rhombohedral CuInSn(112̄0) slab (space group R3̄m), film thickness 8.9 Å by r2SCAN => theoretical band gap 0.00 eV
orthorhombic TaNbNi(1 1 0) slab (space group Fmmm), film thickness 6.3 Å by HSE12s => theoretical band gap 0.00 eV
hexagonal Nb₆FeAs₂ (space group P6̄2m) by r²SCAN-L => theoretical band gap 0.00 eV
tetragonal Pt₅Zn₄Ga(1 0 1) slab (space group P4/mmm), film thickness 8.4 Å by vdW-DF2 => theoretical band gap 0.00 eV